With hybrid DFT (HSE06), we obtain for oxygen-site carbon in monoclinic HfO2 (P21/c) (charge +1, spin 1/2, on the O site with 3 Hf at a mean 2.08 Å, about C1 symmetry, nucleus: Hf with 7 O at 2.05 to 2.24 Å, 3.03 Å from the atom with the most spin) (remark: the isotropic part lacks core polarization) a ¹⁷⁷Hf principal hyperfine coupling constant (smallest in magnitude) of 7.26 MHz, a ¹⁷⁷Hf A-tensor eigenvalue of intermediate magnitude of 7.57 MHz and a hafnium-177 hyperfine interaction tensor eigenvalue farthest from zero of 10.1 MHz.